Calculated properties

We ran CCSD(T)//ωB97X-D3(BJ) on the dissociation of an isolated CCl3Br molecule into CCl2Br and Cl⁻ upon capture of a free electron (remark: not checked against measurements) and found that its thermochemical threshold E_th(0 K) is -0.62 eV. When the gas-phase ion-pair formation e⁻ + GeH2 → GeH⁺ + H⁻ + e⁻ is calculated with PBE0-D3(BJ)//ωB97X-D3(BJ) (remark: not checked against measurements), the thermochemical threshold E_th(0 K) is 10.07 eV. When the gas-phase dissociative ionization e⁻ + Si(iPr)4 → Si(iPr)3 + iPr⁺ + 2 e⁻ is calculated with PBE0-D3(BJ)//ωB97X-D3(BJ) (remark: not checked against measurements), the thermochemical threshold E_th(0 K) is 10.64 eV. We ran CCSD(T)//ωB97X-D3(BJ) on the dissociation of an isolated SbBr2 molecule into SbBr and Br⁻ upon capture of a free electron (remark: not checked against measurements) and found that its thermochemical threshold E_th(0 K) is -0.69 eV. When the gas-phase dissociative ionization e⁻ + ZnMeEt → ZnMe⁺ + C2H5 + 2 e⁻ is calculated with CCSD(T)//ωB97X-D3(BJ) (remark: not checked against measurements), the thermochemical threshold E_th(0 K) is 10.24 eV. We ran PBE0-D3(BJ)//ωB97X-D3(BJ) on the Br-loss channel forming BBr⁻ in DEA to gaseous BBr2 (remark: not checked against measurements) and found that its thermochemical threshold E_th(0 K) is 2.73 eV. When the gas-phase electron-impact dissociative ionization GeH2Cl + e⁻ → H⁺ + GeHCl + 2e⁻ is calculated with PBE0-D3(BJ)//ωB97X-D3(BJ) (remark: not checked against measurements), the thermochemical threshold E_th(0 K) is 15.55 eV. When the gas-phase electron-impact dissociative ionization e + Pt(CO)2(OH2) → Pt(CO)(OH2)⁺ + CO + 2e is calculated with ωB97M-V//ωB97X-D3(BJ) (remark: not checked against measurements), the thermochemical threshold E_th(0 K) is 8.69 eV. We ran PBE0-D3(BJ)//ωB97X-D3(BJ) on the gas-phase dissociative ionization e⁻ + SnCl3(NMe2) → SnCl2(NMe2) + Cl⁺ + 2 e⁻ (remark: not checked against measurements) and found that its thermochemical threshold E_th(0 K) is 16.16 eV. When the gas-phase dissociative electron attachment e⁻ + Si(iPr)Cl2 → SiCl2 + iPr⁻ is calculated with ωB97M-V//ωB97X-D3(BJ) (remark: not checked against measurements), the thermochemical threshold E_th(0 K) is 1.90 eV. When the gas-phase dissociative electron attachment e⁻ + CrO2H(OiPr) → CrO2H⁻ + OiPr is calculated with ωB97M-V//ωB97X-D3(BJ) (remark: not checked against measurements; the double hybrid and the other functionals disagree), the thermochemical threshold E_th(0 K) is 0.32 eV. We ran PBE0-D3(BJ)//ωB97X-D3(BJ) on the gas-phase dissociative electron attachment e⁻ + ScCl2(NEtMe) → ScCl2⁻ + NEtMe (remark: not checked against measurements) and found that its thermochemical threshold E_th(0 K) is 2.34 eV. When electron-impact ion-pair formation from gas-phase SiClBrI2 giving SiClI2⁺ and Br⁻ is calculated with ωB97M-V//ωB97X-D3(BJ) (remark: not checked against measurements), the thermochemical threshold E_th(0 K) is 7.80 eV. We ran B2GP-PLYP-D3(BJ)//ωB97X-D3(BJ) on the gas-phase dissociative ionization e⁻ + SnMe3(OCH2CF3) → SnMe2(OCH2CF3) + CH3⁺ + 2 e⁻ (remark: not checked against measurements) and found that its thermochemical threshold E_th(0 K) is 12.68 eV. When the gas-phase dissociative electron attachment e⁻ + Sn(OH)(dmap) → Sn(OH)⁻ + dmap (dmap: 1-dimethylamino-2-propoxo) is calculated with r2SCAN-D4//ωB97X-D3(BJ) (remark: not checked against measurements), the thermochemical threshold E_th(0 K) is 2.90 eV. We ran PBE0-D3(BJ)//ωB97X-D3(BJ) on the gas-phase ion-pair formation e⁻ + Ni(CO)2(py) → Ni(CO)(py)⁻ + CO⁺ + e⁻ (py: pyridine) (remark: not checked against measurements; the double hybrid and the other functionals disagree) and found that its thermochemical threshold E_th(0 K) is 14.56 eV.